Calculated properties

At the LAK on r2SCAN geometries level, an In atom (bonded to 5 O; 2.74 Å from the defect) at an O vacancy (charge +2; the missing O was bonded to 3 In; nearest metals In at 2.3 Å, In at 2.5 Å, In at 2.7 Å, In at 3.2 Å and Ga at 3.5 Å) in amorphous InGaZnO$_4$ generated with a cooling rate of 270 K/ps (remark: such values missed their lab check, which had only other elements; a learned potential made the glass) shows a ¹¹⁵In quadrupolar coupling constant C_Q of -160 MHz.